Computed values

| Compound | Space group | System | Theory | Remark | Result |
|---|---|---|---|---|---|
| Pd<sub>2</sub>SO | Fmmm, #69 | - | PBEsol+DMFT | - | largest lasting moment of a d shell in the paramagnet 0.035 μB; largest instantaneous moment of a d shell 0.883 μB |
| MnSTe | F-43m, #216 | - | PBEsol+DMFT | - | largest lasting moment of a d shell in the paramagnet 0.322 μB; largest instantaneous moment of a d shell 2.024 μB; mass enhancement of the quasiparticles 1.374 |
| AlNiFeTa | F-43m, #216 | - | PBEsol+DMFT | - | largest lasting moment of a d shell in the paramagnet 0.658 μB; largest instantaneous moment of a d shell 1.782 μB; mass enhancement of the quasiparticles 1.687 |
| SnTiScN | P-6m2, #187 | - | PBEsol+DMFT | - | largest lasting moment of a d shell in the paramagnet 0.141 μB; largest instantaneous moment of a d shell 1.573 μB; mass enhancement of the quasiparticles 1.142 |
| CrVC | P3m1, #156 | - | PBEsol+DMFT | - | largest lasting moment of a d shell in the paramagnet 0.177 μB; largest instantaneous moment of a d shell 1.921 μB; mass enhancement of the quasiparticles 1.235 |
| BaSrCrTaO6 | F-43m | - | PBEsol+DMFT | not the ground state | largest lasting moment of a d shell in the paramagnet 2.900 μB; largest instantaneous moment of a d shell 3.049 μB |
| Ru<sub>2</sub>ZrHfP<sub>2</sub> | P-4m2, #115 | - | PBEsol+DMFT | - | largest lasting moment of a d shell in the paramagnet 0.120 μB; largest instantaneous moment of a d shell 1.453 μB; mass enhancement of the quasiparticles 1.064 |
| RuSi | Pnma, #62 | constrained to the PtSi lattice | PBEsol+DMFT | - | largest lasting moment of a d shell in the paramagnet 0.165 μB; largest instantaneous moment of a d shell 1.476 μB; mass enhancement of the quasiparticles 1.208 |
| Mn2B | I4/mcm | - | PBEsol+DMFT | - | largest lasting moment of a d shell in the paramagnet 0.344 μB; largest instantaneous moment of a d shell 1.976 μB; mass enhancement of the quasiparticles 1.464 |
| V<sub>2</sub>TiS<sub>4</sub>Se<sub>2</sub> | P-3m1, #164 | - | PBEsol+DMFT | - | largest lasting moment of a d shell in the paramagnet 0.673 μB; largest instantaneous moment of a d shell 1.921 μB; mass enhancement of the quasiparticles 1.619 |
| ScRhTe | F-43m | - | PBEsol+DMFT | - | largest lasting moment of a d shell in the paramagnet 0.021 μB; largest instantaneous moment of a d shell 1.103 μB |
| Ti<sub>2</sub>ZrO | Cmmm, #65 | - | PBEsol+DMFT | - | largest lasting moment of a d shell in the paramagnet 0.095 μB; largest instantaneous moment of a d shell 1.594 μB; mass enhancement of the quasiparticles 1.145 |
| B2 AlNi | Pm-3m, #221 | -2% uniaxial strain parallel to [110] | PBEsol+DMFT | - | largest lasting moment of a d shell in the paramagnet 0.041 μB; largest instantaneous moment of a d shell 0.928 μB; mass enhancement of the quasiparticles 1.152 |
| MoWS<sub>4</sub> | P-6m2, #187 | - | PBEsol+DMFT | - | largest lasting moment of a d shell in the paramagnet 0.059 μB; largest instantaneous moment of a d shell 1.725 μB |
| Nb<sub>3</sub>N<sub>2</sub> | R-3c, #167 | - | PBEsol+DMFT | - | largest lasting moment of a d shell in the paramagnet 0.060 μB; largest instantaneous moment of a d shell 1.646 μB; mass enhancement of the quasiparticles 1.093 |
| MgSrRh4 | F-43m | - | PBEsol+DMFT | - | largest lasting moment of a d shell in the paramagnet 0.150 μB; largest instantaneous moment of a d shell 1.183 μB; mass enhancement of the quasiparticles 1.269 |
| Au<sub>2</sub>Nb | P6/mmm, #191 | at 12 GPa | PBEsol+DMFT | - | largest lasting moment of a d shell in the paramagnet 0.082 μB; largest instantaneous moment of a d shell 1.758 μB; mass enhancement of the quasiparticles 1.103 |
| AgNb<sub>2</sub> | P4/nmm, #129 | - | PBEsol+DMFT | - | largest lasting moment of a d shell in the paramagnet 0.170 μB; largest instantaneous moment of a d shell 1.787 μB; mass enhancement of the quasiparticles 1.126 |
| CoTi<sub>6</sub>Se<sub>2</sub> | P-62m, #189 | - | PBEsol+DMFT | - | largest lasting moment of a d shell in the paramagnet 0.178 μB; largest instantaneous moment of a d shell 1.650 μB; mass enhancement of the quasiparticles 1.236 |
| CoMo | P4/mmm, #123 | ε<sub>biax</sub> = -2% in the (001) plane | PBEsol+DMFT | - | largest lasting moment of a d shell in the paramagnet 0.147 μB; largest instantaneous moment of a d shell 1.742 μB; mass enhancement of the quasiparticles 1.334 |
| Mo<sub>2</sub>HfN | Cmmm, #65 | - | PBEsol+DMFT | - | largest lasting moment of a d shell in the paramagnet 0.108 μB; largest instantaneous moment of a d shell 1.757 μB; mass enhancement of the quasiparticles 1.096 |
| RuW<sub>2</sub>Ti<sub>3</sub> | P4/mmm, #123 | - | PBEsol+DMFT | - | largest lasting moment of a d shell in the paramagnet 0.137 μB; largest instantaneous moment of a d shell 1.596 μB; mass enhancement of the quasiparticles 1.076 |
| AlGa<sub>2</sub>Mn<sub>3</sub> | Cmmm, #65 | sheared by +1.5% between the [010] and [001] axes | PBEsol+DMFT | - | largest lasting moment of a d shell in the paramagnet 2.730 μB; largest instantaneous moment of a d shell 3.090 μB |
| Co<sub>2</sub>CaSi<sub>2</sub> | I4/mmm, #139 | - | PBEsol+DMFT | - | largest lasting moment of a d shell in the paramagnet 0.078 μB; largest instantaneous moment of a d shell 1.350 μB; mass enhancement of the quasiparticles 1.214 |
| AlMo<sub>3</sub>Nb<sub>3</sub>Ta | R3, #146 | - | PBEsol+DMFT | - | largest lasting moment of a d shell in the paramagnet 0.105 μB; largest instantaneous moment of a d shell 1.770 μB; mass enhancement of the quasiparticles 1.092 |
| CrSe2 | Cmcm | - | PBEsol+DMFT | - | largest lasting moment of a d shell in the paramagnet 0.267 μB; largest instantaneous moment of a d shell 2.134 μB |
| Ga<sub>3</sub>NiHf<sub>2</sub> | R-3m, #166 | - | PBEsol+DMFT | - | largest lasting moment of a d shell in the paramagnet 0.096 μB; largest instantaneous moment of a d shell 1.027 μB; mass enhancement of the quasiparticles 1.096 |
| L21 AlNi<sub>2</sub>V | - | - | PBEsol+DMFT | - | largest lasting moment of a d shell in the paramagnet 0.493 μB; largest instantaneous moment of a d shell 1.953 μB; mass enhancement of the quasiparticles 1.464 |
| Ca2CuO4 | I4/mmm | on the lattice of Sr2CuO4 | PBEsol+DMFT | - | largest lasting moment of a d shell in the paramagnet 0.042 μB; largest instantaneous moment of a d shell 0.919 μB; mass enhancement of the quasiparticles 1.091 |
| Sc2Mn2Ni3Rh | Fmmm | - | PBEsol+DMFT | - | largest lasting moment of a d shell in the paramagnet 3.635 μB; largest instantaneous moment of a d shell 3.768 μB |
| Ni<sub>3</sub>FeCo<sub>4</sub> | Im-3m, #229 | - | PBEsol+DMFT | - | largest lasting moment of a d shell in the paramagnet 2.326 μB; largest instantaneous moment of a d shell 2.629 μB |
| CaFeO4 | I41/a | - | PBEsol+DMFT | - | largest lasting moment of a d shell in the paramagnet 1.570 μB; largest instantaneous moment of a d shell 2.190 μB |